{"compound": "Ag2Sb", "space_group": "No. 15", "method": "r2SCAN", "DOS within ~0.2 eV of EF [states/eV per atom]": 0.422, "G_Hill [GPa]": 5.78, "Hill-averaged Young's modulus [GPa]": 16.90, "ν_VRH": 0.462, "isotropic aggregate VP [km/s]": 3.010, "isotropic aggregate VS [km/s]": 0.799}